bare Mo(110), bis(ethylbenzene)molybdenum adsorbed on a full inhibitor layer of butanal (bound by butanal → C4H7O* + ½ H2; 5.9 per nm²), 1.54 nm² cell, gas at 10 Pa by transition-state theory on optB88-vdW//r²SCAN+rVV10 (remark: not checked against measurements; with estimated vibrations) => log10 of the equilibrium fractional coverage by the intact molecule, ignoring reactions (250 °C) -7.0
a-InGaZnO4 at a low density of 5.53 g/cm³, O atom (neighbours Ga at 1.84 Å (which has 3 O), Zn at 1.94 Å (4 O), Zn at 1.95 Å (4 O), Zn at 2.36 Å (5 O); 3.33 Å from the defect) at an O vacancy (charge 0; the missing O was bonded to 2 Ga and 3 Zn; nearest metals Zn at 1.7 Å, Ga at 1.7 Å, Ga at 2.3 Å, Zn at 2.4 Å and Zn at 2.5 Å), 1 eV line broadening, absolute energy scale set by the measured peak of ZnO by r²SCAN with a full core hole (remark: not checked against measurements; a learned potential made the glass) => peak cross-section of the O K-edge absorption (1st of 2 peaks) 1.14 Mb, peak cross-section of the O K-edge absorption (2nd of 2 peaks) 0.79 Mb
low-cristobalite SiO2 (101) facet terminated by single silanols at 4.9/nm², N atom (in Cl2H3HfN2; bonded to H, N and Hf; accepting an H bond from O) of the adsorbed product of the step O-HfCl3* + N2H4 → O-HfCl2(NHNH2)* + HCl (earlier: HfCl4 binds at O-H and loses Cl as HCl), surface concentration Γ = 0.61 nm⁻² by r²SCAN on r²SCAN+rVV10 geometries (remark: the product may have lower forms) => Bader charge of N (ground state) -0.92 e, Bader charge of N (with the core hole, counting its charge) -0.89 e, adsorbate's gain of Bader electrons with the core hole (which overstates the charge transfer) 0.16
gas-phase dissociative electron attachment e⁻ + ZnMe(tBu) → ZnMe⁻ + tBu by ωB97M-V//ωB97X-D3(BJ) (remark: not checked against measurements) => thermochemical threshold energy at 0 K 1.74 eV
the reaction CNH2* → NH2* + C* on Al/Ir-terminated IrAl(110) by rev-vdW-DF2 (remark: the surface itself rearranges) => C-N distance in the transition state (breaking bond) 2.35 Å, magnitude of the transition state's imaginary frequency (rigid slab) 106 cm-1, net Bader charge on the adsorbate in the transition state -1.17 e, zero-point correction to the forward barrier -0.10 eV
adsorbed CF2 on a bare monoclinic ZrO2 (-111) surface, coverage 0.75 per nm², reacted: split into CF (on O and Zr) and F (on Zr), 1 C-F bond opened by r²SCAN+rVV10 (remark: not checked against measurements; other products may be lower) => reactive adsorption energy from the gas (negative if exothermic) -3.34 eV
Si (space group Fd-3m), cleavage through a sheet of P on Si sites in the (111) plane, 1.95 P per nm² or 1 per 4 primitive cells of the plane, neutral cell, cut between atomic planes 2.36 Å apart by PBEsol on rescaled r²SCAN geometries (remark: not checked against measurements) => change in the rigid work of separation per P atom (from the pure crystal's) -1.36 eV, peak traction (in rigid separation, estimated at r2SCAN's peak opening) 19.1 GPa, relative change in the peak traction (from the pure crystal's, estimated at r2SCAN's peak opening) -10.6 %
Rh(PF3)* on the Si-terminated RhSi(011) surface (MnP structure type, axes b < a < c) by optB88-vdW//rev-vdW-DF2 (remark: the same calculation in rev-vdW-DF2 missed its lab check) => formation energy (against Rh(s), HF(g), PH3(g) and H2(g)) -2.75 eV
M-phase (P21/c) Hf0.5Zr0.5O2 (111) film with 5 layers of metal ions and vacuum on both sides, Hf/Zr alternating plane by plane, after adsorption of 3 NH3 per side per 49 Å² cell by one-shot HSE06 on r²SCAN+rVV10 orbitals and geometries (remark: not checked against measurements; sensitive to the arrangement of H) => change in ionisation energy from the bare film (from the bulk band edge, mean of both faces) -2.49 eV
W–Br bond cleavage in adsorbed WBr on W(110), leaving W* and Br* by optB88-vdW//rev-vdW-DF2 (remark: this method puts whole depositions too far uphill) => reaction energy (each species adsorbed separately) -0.12 eV
CH2CO adsorbed on Ru(0001) by detailed balance with unit sticking on optB88-vdW//rev-vdW-DF2 (remark: the same calculation in rev-vdW-DF2 missed its lab check on binding energies) => log10 of the desorption rate constant in s⁻¹ (200 °C) -2.9, log10 of the desorption rate constant in s⁻¹ (300 °C) 0.7, log10 of the desorption rate constant in s⁻¹ (400 °C) 3.2
fluorine incorporated interstitially at a Σ = 5 symmetric tilt boundary ((210) boundary plane, [001] rotation axis) in NiAl with the CsCl structure, with 2.73 solute atoms per square nanometre by DFT-r2SCAN (remark: the solute changed the boundary's structure) => shortest F-Al distance 1.87 Å, Bader charge of the F solute -1.07 e, expansion normal to the boundary, relative to the clean one 0.32 Å
HCl-mediated Sc–N bond scission in the ScN model cluster Sc(OH)2(H2O)-NHSc(OH)2(H2O) in water, microsolvated by 3 additional H2O, c(preassociated etchant) = 1 mol/L, entering ligand first adds to the metal center by LC-ωPBE-D3(BJ)/SMD//B3LYP-D4 (remark: this method missed its lab check; the metal has fewer neighbors than in many solids, so may react far more easily than its film; the metal may hold too few waters; ωB97M-V's barriers on metals are below measured ones; forms with a further bridge, which can be much lower, were left out) => Gibbs energy barrier at 25 °C (largest rise from the reactants or any minimum reached first) 61.5 kJ/mol, log10 of the Eyring rate per bond in s⁻¹ (25 °C, 1 mol/L of preassociated etchant) 2.0
Y-doped ZnO (P63mc, 2.78% of Zn sites substituted, 1.2×10²¹ cm⁻³), periodically doped with neutral impurities, r2SCAN cell parameters from before doping, excluding SOC by TASK on r²SCAN geometries (remark: not checked against measurements) => band velocity relative to the undoped band's (corrected for the array's band folding, at the Fermi surface) 1, spectral weight kept by the unfolded band (at the Fermi surface) 97 %, share of the band on Y (at the Fermi surface) 1.3 %, share of the band on the replaced atom before doping (at the Fermi surface) 1.2 %
an O vacancy in amorphous In-Ga-Zn oxide (In:Ga:Zn = 2:1:1), 171-atom sample no. 8, Fermi level at the conduction band minimum, against ½O2 by HISS (remark: a learned potential made the glass; not checked against measurements) => formation energy at the most stable site (charge +2) 2.65 eV, formation energy at the most stable site (charge 0) 2.69 eV
anti-aligned bilayer PtSe2 under interlayer sliding (initial stacking AbC AcB, final stacking AbC BaC), under +2% biaxial strain, stacking listed bottom to top, anions in uppercase by r²SCAN+rVV10 (remark: not checked against measurements) => lattice constant (fixed at the lone layer's with this strain) 3.761 Å, change in the electrostatic potential step (vacuum above minus below) -167.4 mV, switchable 2D polarization (half the magnitude of the change in the vertical dipole per area) 0.741 pC/m, interlayer binding energy 20.74 meV/Å², sliding barrier 28.46 meV per unit cell, sliding barrier per area 2.324 meV/Å²
hydrolytic scission of the Si–O linkage of SiF3-OSi(NH2)3, a molecular model of silicon oxynitride, facilitated by H3PO4 in aqueous medium, plus 3 explicit H2O, etchant conc. 1 M, proceeding associatively by ωB97M-V/C-PCM//B3LYP-D4 (remark: this method missed its lab check) => Gibbs energy of the reactant complex relative to the separated reactants (25 °C) 14.6 kJ/mol, Gibbs energy of the first intermediate relative to the separated reactants (adduct, 25 °C) -2.7 kJ/mol, Gibbs energy of the second transition state relative to the separated reactants (Si-O forms, 25 °C) 19.4 kJ/mol, Gibbs energy of the second intermediate relative to the separated reactants (adduct, 25 °C) -9.1 kJ/mol, Gibbs energy of the third intermediate relative to the separated reactants (adduct, 25 °C) -16.4 kJ/mol, Gibbs energy of the fourth intermediate relative to the separated reactants (adduct, 25 °C) 10.2 kJ/mol
protonation of adsorbed acac by HCOOH* to form Hacac* and HCOO* on Rh(211), Hacac: acetylacetone (enol), acac: acetylacetonate by optB88-vdW//rev-vdW-DF2 (remark: the same calculation in rev-vdW-DF2 missed its lab check; the saddle has no imaginary mode on a rigid slab; the barrier may be too low, as DFT didn't follow the whole path; the saddle is mainly another motion than the bond's breaking) => activation barrier from the separately adsorbed reactants 0.12 eV
the aqueous cleavage of the Si-Ge bond of SiH2(OH)-Ge(GeH3)3 (a cluster model of SiGe) by F⁻, 3 further explicit waters, etchant at 1 mol/L, associative path by LC-ωPBE-D3(BJ)/SMD//B3LYP-D4 (remark: this method missed its lab check) => Gibbs energy of the product complex relative to the separated reactants (25 °C) -20.2 kJ/mol
pristine Cu(111), RuO4 adsorbed on a full inhibitor layer of (dimethylamino)dimethyl(octyl)silane (bound by SiMe2(nOct)(NMe2) → SiC12H28N* + ½ H2; 1.3 per nm²), less one molecule per cell,, 1.48 nm² supercell by transition-state theory on optB88-vdW//r²SCAN+rVV10 (remark: not checked against measurements; with estimated vibrations) => Arrhenius activation energy of molecular desorption (250 °C) 3.05 eV, log10 of the rate constant of molecular desorption in s⁻¹ (150 °C) -19.3, log10 of the rate constant of molecular desorption in s⁻¹ (250 °C) -12.3, log10 of the rate constant of molecular desorption in s⁻¹ (350 °C) -7.6
gas-phase dissociative electron attachment e⁻ + Si(O)HMe → SiHMe⁻ + O by B2GP-PLYP-D3(BJ)//ωB97X-D3(BJ) (remark: not checked against measurements) => thermochemical threshold energy at 0 K 5.83 eV
Ti (space group P63/mmc), Mo migration by the vacancy mechanism, on Ti's site, paired with a vacancy of Ti by optB86b-vdW on r²SCAN geometries (remark: not checked against measurements; a lower path may be missing) => migration barrier (in all three dimensions) 0.35 eV, top of the highest hop in which the guest moves (above the lowest guest-vacancy pair) 0.37 eV
HfO2 (polar orthorhombic, Pca2_1) with Ce on 6.25% of cation sites, dopants filling adjacent cation planes in turn, the planes perpendicular to the orthorhombic c axis of the polar phase, Hf30Ce2O64 supercell, zero stress by HSE06 on r²SCAN+rVV10 geometries (remark: not checked against measurements) => calculated band gap (counting any defect levels) 4.02 eV
a-InGaZnO (In:Ga:Zn = 1:1:2), Zn atom (bonded to 4 O and 1 H; to 4 O without the defect; 1.70 Å from the defect) at an O vacancy holding one H (charge +1; as H on metal; the missing O was bonded to 1 In and 2 Zn; nearest metals Zn at 1.8 Å, Zn at 1.9 Å, In at 2.8 Å, Zn at 2.8 Å and Zn at 3.3 Å) by DFT-r2SCAN (remark: not checked against measurements; a learned potential made the glass; without the cell's charged background, about 0.2 eV higher per unit of positive charge; with the core hole its sign may differ) => initial-state Zn 1s binding-energy shift (relative to its element's mean in the defect-free film) 0.63 eV, initial-state Zn 1s binding-energy shift (relative to the same atom without the defect) 0.63 eV
amorphous HfO2 with 6.7 OH per nm², reaction O-H* + Hf(NEtMe)4 → O-Hf(NEtMe)3* + HNEtMe (Hf(NEtMe)4 = tetrakis(ethylmethylamido)hafnium) at a full inhibitor layer of acetic acid (bound by AcOH + OH* → C2H3O2* + H2O; 6.7 per nm²), less one molecule per cell,, 1.19 nm² cell by r²SCAN+rVV10 (remark: not checked against measurements; a surface atom is drawn up, over an unknown barrier; one patch of a glass that a learned potential made) => reaction energy (from the separated reactants to the adsorbed products) -0.72 eV
gas-phase reaction MgCp2 + H2O → MgCp(OH) + CpH by ωB97M-V//PBE0-D3(BJ) (remark: not checked against measurements; the saddle lies below the separated products; the barrier from the reactants' complex may be much higher) => activation enthalpy at 298 K (one step, from separated reactants) 24.5 kJ/mol, Gibbs energy of activation at 298 K and 1 bar (one step, from separated reactants) 63 kJ/mol, Gibbs energy of activation at 500 K and 1 bar (one step, from separated reactants) 90 kJ/mol, Gibbs energy of activation at 700 K and 1 bar (one step, from separated reactants) 117 kJ/mol
gaseous Ta(NtBu)F⁺, doublet, cation of: (tert-butylimido)fluorotantalum by ωB97X-D3(BJ) => zero-point energy 3.525 eV
transition state of the gas-phase reaction Hf(CH3O)(MeCp)2(CH3) + Si(OH)(NH2)3 → Hf(OSi(NH2)3)(CH3O)(MeCp)2 + CH4, singlet path; second reactant: a molecular model of a silanol on nitride; surface modeled: silicon nitride by ωB97X-D3(BJ) => Hf-C distance (breaking bond) 2.56 Å, Hf-C Mayer bond order (breaking bond) 0.70, H-O distance (breaking bond) 1.08 Å, H-O Mayer bond order (breaking bond) 0.56, Hf-O distance (forming bond) 2.25 Å, Hf-O Mayer bond order (forming bond) 0.43